{"formula": "YRuSn2", "sg": "Cmcm", "case": "(001) surface, 7.4 Å film", "xc": "DFT-PBEsol", "work function [eV]": 4.07}
{"formula": "tetragonal Au₄Si(110) slab", "sg": "I4̄2m, no. 121", "case": "12.0 Å thick film", "xc": "DFT (r2SCAN)", "work function [eV]": 4.51}
{"formula": "VPd₂Cu", "case": "thin (110)-oriented layer, ~8 Å thick, outermost Cu replaced by Au", "xc": "hybrid DFT (HSE06)", "work function [eV]": 4.73}
{"formula": "rhombohedral AuCu₂Sn₄(101̄1) slab", "sg": "R3̄m, no. 166", "case": "11.2 Å thick film", "xc": "optB88-vdW", "work function [eV]": 4.19}
{"formula": "ZnInGa", "sg": "C2/m", "case": "(001) surface, 6.0 Å film", "xc": "hybrid DFT (HSE06)", "work function [eV]": 4.20}
{"formula": "tetragonal LaAu₂Ag₂(100) slab", "sg": "I4/mmm, no. 139", "case": "4.0 Å thick film", "xc": "HISS", "work function [eV]": 4.01}
{"formula": "rhombohedral MgLaAu₄Zn₂(101̄0) slab", "sg": "R3̄m, no. 166", "case": "6.4 Å thick film", "xc": "DFT (r2SCAN)", "work function [eV]": 3.78}
{"formula": "monoclinic AgCuO₂(001) slab", "sg": "P2₁/c, no. 14", "case": "9.6 Å thick film", "xc": "DFT (r2SCAN)", "work function [eV]": 5.45}